Calculated properties

We ran PET-OMat-S (machine-learned potential) on CuPd3Au2Sn8 intermetallic (Pm) and found that its Hill-averaged shear modulus GH is 20.27 GPa, its polycrystalline Young's modulus (Hill) is 55.86 GPa, its Poisson's ratio from the Hill-averaged bulk and shear moduli is 0.378, its polycrystalline longitudinal sound velocity is 3.366 km s⁻¹, its polycrystalline transverse sound velocity is 1.492 km s⁻¹ and its elastic Debye temperature θD is 177.6 K.
We ran PET-OMAD-S (machine-learned potential) on Ag5Cu3 intermetallic (Amm2) and found that its Hill-averaged shear modulus GH is 30.12 GPa, its polycrystalline Young's modulus (Hill) is 83.61 GPa, its Poisson's ratio from the Hill-averaged bulk and shear moduli is 0.388, its polycrystalline longitudinal sound velocity is 3.995 km s⁻¹, its polycrystalline transverse sound velocity is 1.709 km s⁻¹ and its elastic Debye temperature θD is 234.8 K.
When Fe4Ir2GaGe (iron iridium gallium germanide) (P-4m2) is calculated with PET-OMat-S (machine-learned potential), the Hill-averaged shear modulus GH is 57.78 GPa, the polycrystalline Young's modulus (Hill) is 155.9 GPa, the single-crystal elastic constant C11 is 278.7 GPa, the single-crystal elastic constant C12 is 84.43 GPa, the single-crystal elastic constant C13 is 154.3 GPa and the single-crystal elastic constant C33 is 209.7 GPa.
We ran r²SCAN on Ba5Sb2OSe (P4/mmm) and found that its Hill-averaged shear modulus GH is 21.91 GPa, its polycrystalline Young's modulus (Hill) is 54.81 GPa, its single-crystal elastic constant C11 is 70.82 GPa, its single-crystal elastic constant C12 is 19.47 GPa and its single-crystal elastic constant C13 is 20.12 GPa.
When CsBiTe2 (cesium bismuth telluride) (R3m) is calculated with GGA-PBEsol, the Hill-averaged shear modulus GH is 13.74 GPa, the polycrystalline Young's modulus (Hill) is 35.22 GPa, the single-crystal elastic constant C11 is 41.38 GPa, the single-crystal elastic constant C12 is 17.52 GPa and the single-crystal elastic constant C13 is 19.04 GPa.
We ran PET-MAD-S 1.6 (machine-learned potential) on SnSi8C (R3m) and found that its Hill-averaged shear modulus GH is 47.79 GPa, its polycrystalline Young's modulus (Hill) is 121.4 GPa, its single-crystal elastic constant C11 is 142.5 GPa, its single-crystal elastic constant C12 is 55.18 GPa, its single-crystal elastic constant C13 is 50.39 GPa and its single-crystal elastic constant C33 is 203.8 GPa.
When EuPt (Cmcm) is calculated with PET-OMat-S (machine-learned potential), the Hill-averaged shear modulus GH is 26.52 GPa, the polycrystalline Young's modulus (Hill) is 70.17 GPa, the Poisson's ratio from the Hill-averaged bulk and shear moduli is 0.323, the polycrystalline longitudinal sound velocity is 2.951 km s⁻¹, the polycrystalline transverse sound velocity is 1.508 km s⁻¹ and the elastic Debye temperature θD is 172.7 K.
We ran PET-OMat-S (machine-learned potential) on Sr2Mn4SnSi3 (Amm2) and found that its Hill-averaged shear modulus GH is 41.20 GPa, its polycrystalline Young's modulus (Hill) is 97.13 GPa, its Poisson's ratio from the Hill-averaged bulk and shear moduli is 0.179, its polycrystalline longitudinal sound velocity is 4.492 km s⁻¹, its polycrystalline transverse sound velocity is 2.809 km s⁻¹ and its elastic Debye temperature θD is 345.1 K.
When VPt4 (C2/m) is calculated with PET-OMat-S (machine-learned potential), the Hill-averaged shear modulus GH is 82.58 GPa, the polycrystalline Young's modulus (Hill) is 221.7 GPa, the maximum zone-centre phonon frequency ω_max of the modelled cell is 192.7 1/cm, the Poisson's ratio from the Hill-averaged bulk and shear moduli is 0.343, the polycrystalline longitudinal sound velocity is 4.335 km s⁻¹ and the polycrystalline transverse sound velocity is 2.122 km s⁻¹.
We ran SevenNet-l3i5 (machine-learned potential) on auricupride (Cu3Au) and found that its Hill-averaged shear modulus GH is 36.57 GPa, its polycrystalline Young's modulus (Hill) is 101.3 GPa, its single-crystal elastic constant C11 is 174.0 GPa, its single-crystal elastic constant C12 is 133.8 GPa, its single-crystal elastic constant C44 is 54.58 GPa and its Poisson's ratio from the Hill-averaged bulk and shear moduli is 0.385. Experimentally, it has a C11 of 187 GPa (L1_2, single crystal, 298 K), a C12 of 138.3 GPa (single crystal) and a C44 of 66.3 GPa (single crystal). Experimentally, Cu3Au (fcc, Fm-3m) has a Young's modulus of 114.74 GPa (polycrystal).
When LiHfRhSn (F-43m) is calculated with LDA, the Hill-averaged shear modulus GH is 77.03 GPa, the polycrystalline Young's modulus (Hill) is 197.8 GPa, the single-crystal elastic constant C11 is 217.6 GPa, the single-crystal elastic constant C12 is 119.7 GPa and the single-crystal elastic constant C44 is 104.4 GPa.
When KRb5Cu2Br4 (potassium rubidium copper bromide) (C2/m) is calculated with GGA-PBEsol, the Hill-averaged shear modulus GH is 5.97 GPa, the polycrystalline Young's modulus (Hill) is 15.33 GPa, the Poisson's ratio from the Hill-averaged bulk and shear moduli is 0.284, the polycrystalline longitudinal sound velocity is 2.494 km s⁻¹ and the polycrystalline transverse sound velocity is 1.370 km s⁻¹.
When Ti7AlN2 (titanium aluminum nitride) (Fm-3m) is calculated with PET-MAD-S 1.6 (machine-learned potential), the Hill-averaged shear modulus GH is 58.81 GPa, the polycrystalline Young's modulus (Hill) is 156.6 GPa, the single-crystal elastic constant C11 is 218.4 GPa, the single-crystal elastic constant C12 is 122.3 GPa, the single-crystal elastic constant C44 is 67.30 GPa and the Poisson's ratio from the Hill-averaged bulk and shear moduli is 0.331.
We ran GGA-PBEsol on Cd2HgO3 (cadmium mercury oxide) (Imm2) and found that its Hill-averaged shear modulus GH is 10.76 GPa, its polycrystalline Young's modulus (Hill) is 31.17 GPa, its Poisson's ratio from the Hill-averaged bulk and shear moduli is 0.449, its polycrystalline longitudinal sound velocity is 3.854 km s⁻¹, its polycrystalline transverse sound velocity is 1.173 km s⁻¹ and its elastic Debye temperature θD is 155.5 K.
We ran SevenNet-0 (machine-learned potential) on TiGaF6 (titanium gallium fluoride) (R-3) and found that its Hill-averaged shear modulus GH is 26.72 GPa, its polycrystalline Young's modulus (Hill) is 53.52 GPa, its single-crystal elastic constant C11 is 50.05 GPa, its single-crystal elastic constant C12 is -21.94 GPa, its single-crystal elastic constant C13 is 16.13 GPa and its single-crystal elastic constant C33 is 75.60 GPa.
When C24H10F24N10Ir2 (P-1) is calculated with rVV10, the Hill-averaged shear modulus GH is 3.94 GPa, the polycrystalline Young's modulus (Hill) is 10.54 GPa and the Poisson's ratio from the Hill-averaged bulk and shear moduli is 0.337.
When In2Cu2NiRhZr2 (P-4m2) is calculated with PET-OMat-S (machine-learned potential), the Hill-averaged shear modulus GH is 38.63 GPa, the polycrystalline Young's modulus (Hill) is 105.5 GPa, the single-crystal elastic constant C11 is 197.6 GPa, the single-crystal elastic constant C12 is 73.51 GPa, the single-crystal elastic constant C13 is 119.8 GPa and the single-crystal elastic constant C33 is 155.8 GPa.
We ran PET-OMat-S (machine-learned potential) on YNi2Sb (yttrium nickel antimonide) (P6_3/mmc) and found that its Hill-averaged shear modulus GH is 47.84 GPa, its polycrystalline Young's modulus (Hill) is 125.2 GPa, its single-crystal elastic constant C11 is 196.2 GPa, its single-crystal elastic constant C12 is 105.8 GPa, its single-crystal elastic constant C13 is 74.51 GPa and its single-crystal elastic constant C33 is 122.8 GPa.
We ran SevenNet-0+D3(BJ) (machine-learned potential) on ScInGaAlSe6 (R3) and found that its Hill-averaged shear modulus GH is 9.48 GPa, its polycrystalline Young's modulus (Hill) is 26.36 GPa, its single-crystal elastic constant C11 is 73.63 GPa, its single-crystal elastic constant C12 is 45.74 GPa, its single-crystal elastic constant C13 is 22.08 GPa and its single-crystal elastic constant C33 is 49.36 GPa.
When Pb2MgSnSe2S2 (Pm) is calculated with PET-MAD-S 1.6 (machine-learned potential), the Hill-averaged shear modulus GH is 25.61 GPa, the polycrystalline Young's modulus (Hill) is 65.06 GPa, the Poisson's ratio from the Hill-averaged bulk and shear moduli is 0.270, the polycrystalline longitudinal sound velocity is 3.577 km s⁻¹, the polycrystalline transverse sound velocity is 2.008 km s⁻¹ and the elastic Debye temperature θD is 226.1 K.
We ran PET-MAD-S 1.6 (machine-learned potential) on HfCdCu2Se2Te2 (Fmm2) and found that its Hill-averaged shear modulus GH is 13.65 GPa, its polycrystalline Young's modulus (Hill) is 37.85 GPa, its Poisson's ratio from the Hill-averaged bulk and shear moduli is 0.387, its polycrystalline longitudinal sound velocity is 3.402 km s⁻¹, its polycrystalline transverse sound velocity is 1.461 km s⁻¹ and its elastic Debye temperature θD is 163.9 K.
When PbCl2-type CdF2 (using the CaF2 cell parameters) is calculated with PET-MAD-S 1.6+D3(BJ) (machine-learned potential), the Hill-averaged shear modulus GH is 26.28 GPa, the polycrystalline Young's modulus (Hill) is 71.35 GPa, the Poisson's ratio from the Hill-averaged bulk and shear moduli is 0.357, the polycrystalline longitudinal sound velocity is 4.156 km s⁻¹, the polycrystalline transverse sound velocity is 1.958 km s⁻¹ and the elastic Debye temperature θD is 285.4 K. Experiment gives unstrained CdF2 (Fm-3m) a Debye temperature of 328 K. Experiment gives unstrained CdF2 (fluorite, Fm-3m) a shear modulus of 33.01 GPa (295 K, Hill average of single-crystal constants, ultrasonic pulse), a Poisson's ratio of 0.358 (295 K, Hill average of single-crystal constants, ultrasonic pulse), a longitudinal speed of sound of 4.829 km/s (295 K, Hill average of single-crystal constants, ultrasonic pulse) and a transverse speed of sound of 2.274 km/s (295 K, Hill average of single-crystal constants, ultrasonic pulse).
When LuInCl6 (lutetium indium chloride) (C2/c) is calculated with MACE-MPA-0+D3(BJ) (machine-learned potential), the Hill-averaged shear modulus GH is 7.31 GPa, the polycrystalline Young's modulus (Hill) is 17.99 GPa and the Poisson's ratio from the Hill-averaged bulk and shear moduli is 0.230.
When W2CoPtSi2 (tungsten cobalt platinum silicide) (R-3m) is calculated with MACE-MPA-0 (machine-learned potential) (remark: doubtful: it relaxed to a cell whose proportions differ from the given one's by over 8%), the Hill-averaged shear modulus GH is 16.91 GPa, the polycrystalline Young's modulus (Hill) is 49.25 GPa, the single-crystal elastic constant C11 is 267.7 GPa, the single-crystal elastic constant C12 is 215.9 GPa, the single-crystal elastic constant C13 is 131.1 GPa and the single-crystal elastic constant C33 is 233.6 GPa.
We ran PET-OMat-S (machine-learned potential) on FeNi5Al intermetallic (P4/mmm) (remark: not the ground state) and found that its Hill-averaged shear modulus GH is 62.22 GPa, its polycrystalline Young's modulus (Hill) is 163.9 GPa, its maximum zone-centre phonon frequency ω_max of the modelled cell is 397.4 1/cm, its Poisson's ratio from the Hill-averaged bulk and shear moduli is 0.317, its polycrystalline longitudinal sound velocity is 5.620 km s⁻¹ and its polycrystalline transverse sound velocity is 2.907 km s⁻¹.
We ran MACE-MPA-0 (machine-learned potential) on Hf3Bi2Sb (hafnium bismuth antimonide) (Cmcm) and found that its Hill-averaged shear modulus GH is 45.09 GPa, its polycrystalline Young's modulus (Hill) is 114.5 GPa, its Poisson's ratio from the Hill-averaged bulk and shear moduli is 0.270, its polycrystalline longitudinal sound velocity is 3.398 km s⁻¹, its polycrystalline transverse sound velocity is 1.909 km s⁻¹ and its elastic Debye temperature θD is 219.1 K.
When Ti4In2Sn5Ge (titanium indium tin germanide) (Cm) is calculated with PET-OMat-S (machine-learned potential), the Hill-averaged shear modulus GH is 40.71 GPa, the polycrystalline Young's modulus (Hill) is 104.8 GPa, the Poisson's ratio from the Hill-averaged bulk and shear moduli is 0.287, the polycrystalline longitudinal sound velocity is 4.346 km s⁻¹, the polycrystalline transverse sound velocity is 2.373 km s⁻¹ and the elastic Debye temperature θD is 286.5 K.
When C3H3IN2O3 (P2_1/m) is calculated with r2SCAN+D3(BJ), the Hill-averaged shear modulus GH is 5.41 GPa, the polycrystalline Young's modulus (Hill) is 13.96 GPa and the Poisson's ratio from the Hill-averaged bulk and shear moduli is 0.289.
We ran r²SCAN on In6N2P3As (P3m1) and found that its Hill-averaged shear modulus GH is 32.23 GPa, its polycrystalline Young's modulus (Hill) is 84.82 GPa, its single-crystal elastic constant C11 is 117.3 GPa, its single-crystal elastic constant C12 is 56.94 GPa, its single-crystal elastic constant C13 is 47.87 GPa and its single-crystal elastic constant C33 is 152.9 GPa.
We ran PET-MAD-S 1.6 (machine-learned potential) on HgCu2SiSe2Te2 (Ama2) and found that its Hill-averaged shear modulus GH is 21.45 GPa, its polycrystalline Young's modulus (Hill) is 57.04 GPa, its maximum zone-centre phonon frequency ω_max of the modelled cell is 360.2 1/cm, its ΔE relative to the Fmm2 configuration is 35.80 meV/atom, its Poisson's ratio from the Hill-averaged bulk and shear moduli is 0.329 and its polycrystalline longitudinal sound velocity is 3.660 km s⁻¹.
When AlInPSb (P222_1) is calculated with GGA-PBEsol, the Hill-averaged shear modulus GH is 29.30 GPa, the polycrystalline Young's modulus (Hill) is 75.51 GPa, the Poisson's ratio from the Hill-averaged bulk and shear moduli is 0.288, the empirically estimated Vickers hardness is 4.425 GPa and the polycrystalline longitudinal sound velocity is 4.663 km s⁻¹.
We ran SevenNet-l3i5 (machine-learned potential) on TaCoNi2 (I4/mmm) and found that its Hill-averaged shear modulus GH is 51.39 GPa, its polycrystalline Young's modulus (Hill) is 142.0 GPa, its energy relative to the Amm2 phase is 35.32 meV/atom and its Poisson's ratio from the Hill-averaged bulk and shear moduli is 0.382.